Calculated properties

According to r²SCAN, C6Mo3Si2Ti (P3m1, trigonal) (uniaxial strain ∥ [0001]: +0.75%) has a lattice constant a of 3.152 Å, a lattice constant c of 16.78 Å, a density of 5.338 g/cm³, a mean distance to the nearest neighbour of 1.958 Å, a shortest distance from Ti to its first shell of neighbours of 1.980 Å and a longest distance from Ti to its first shell of neighbours of 2.146 Å.